Crystal	Case	Functional	Remark	Thermodynamically stable charge state with E_F at the 4H-SiC valence band maximum [e]	Stable charge state at the CBM of 4H-SiC [e]
interstitial H near SiO2 on the (0001)/(000-1) faces of 4H-SiC, model 3	2.0 Å into the amorphous SiO2 from interface 2, the C face, (000-1), of 4H-SiC against SiO2, bonded to 1 C at charge +1, bonded to 1 C at charge -1	r²SCAN	one site in one model; shallow levels aren't counted; includes a wider rearrangement of the stack; its depth differs with its charge	1	-1